First-principles data

| Crystal | Space group | Method | Remark | Result |
|---|---|---|---|---|
| TlErP$_2$Se$_6$ | P2$_1$ | r2SCAN and r2SCAN+rVV10 | - | ε$_{inf}$ 7.55; ionic dielectric constant 4.98; index of refraction (n) 2.75; birefringence magnitude 0.051; optical reflectivity at photon energies below E$_g$ 0.218; electronic polarizability α$_e$ 42.0 Å³ per formula unit |
| AgMgRhF$_6$ | P-31c | HSE06 hybrid DFT | - | ε$_{inf}$ 2.49; index of refraction (n) 1.58; birefringence magnitude 0.035; optical reflectivity at photon energies below E$_g$ 0.050; electronic polarizability α$_e$ 9.88 Å³ per formula unit |
| Sc3AsO7 | C2221 | r2SCAN meta-GGA | - | ε$_{inf}$ 4.46; ionic dielectric constant 16.8; index of refraction (n) 2.11; birefringence magnitude 0.010; optical reflectivity at photon energies below E$_g$ 0.128; electronic polarizability α$_e$ 15.0 Å³ per formula unit |
| Li3IrH6 | Pnma | HSE06 hybrid DFT | - | ε$_{inf}$ 3.68; index of refraction (n) 1.92; birefringence magnitude 0.061; optical reflectivity at photon energies below E$_g$ 0.099; electronic polarizability α$_e$ 9.61 Å³ per formula unit |
| Gd3NbO7 | P-1 | HSE06 hybrid DFT | - | ε$_{inf}$ 4.31; index of refraction (n) 2.08; birefringence magnitude 0.062; optical reflectivity at photon energies below E$_g$ 0.122; electronic polarizability α$_e$ 18.9 Å³ per formula unit |
| MnZrF6 | R-3 | r2SCAN+U and HSE06 | - | ε$_{inf}$ 2.06; ionic dielectric constant 4.53; index of refraction (n) 1.44; birefringence magnitude 0.005; optical reflectivity at photon energies below E$_g$ 0.032; electronic polarizability α$_e$ 8.22 Å³ per formula unit |
| SrGaMoO$_5$ | C2/c | r2SCAN+U and HSE06 | has imaginary modes | ε$_{inf}$ 4.99; index of refraction (n) 2.23; birefringence magnitude 0.560; optical reflectivity at photon energies below E$_g$ 0.145; electronic polarizability α$_e$ 14.7 Å³ per formula unit; ω$_{LO}$,max 811 cm-1 |
| Ba$_2$WF$_8$ | C2/m | r2SCAN+U and HSE06 | has imaginary modes | ε$_{inf}$ 2.18; index of refraction (n) 1.48; birefringence magnitude 0.050; optical reflectivity at photon energies below E$_g$ 0.037; electronic polarizability α$_e$ 13.6 Å³ per formula unit; ω$_{LO}$,max 619 cm-1 |
| ZnGa$_2$GeN$_4$ | I-42m | HSE06 hybrid DFT | - | ε$_{inf}$ 5.20; index of refraction (n) 2.28; birefringence magnitude 0.005; optical reflectivity at photon energies below E$_g$ 0.152; electronic polarizability α$_e$ 12.6 Å³ per formula unit |
| Sr$_2$SnO$_4$ | Pbam | r2SCAN meta-GGA | - | ε$_{inf}$ 3.68; ionic dielectric constant 8.12; index of refraction (n) 1.92; birefringence magnitude 0.070; optical reflectivity at photon energies below E$_g$ 0.099; electronic polarizability α$_e$ 11.7 Å³ per formula unit |
| Bi12NiO20 | C2 | HSE06 hybrid DFT | - | ε$_{inf}$ 8.99; index of refraction (n) 3.00; birefringence magnitude 1.219; optical reflectivity at photon energies below E$_g$ 0.250; electronic polarizability α$_e$ 91.6 Å³ per formula unit |
| perovskite KCuF$_3$ | I4/mcm | HSE06 hybrid DFT | - | ε$_{inf}$ 2.34; index of refraction (n) 1.53; birefringence magnitude 0.023; optical reflectivity at photon energies below E$_g$ 0.044; electronic polarizability α$_e$ 4.90 Å³ per formula unit |